Calculated properties

[DFT-r2SCAN] SrCa2Ir (space group Cmcm), Ca_Sr⁰, 24-atom cell, chemical potentials of the pure elements: E_f = -0.1 eV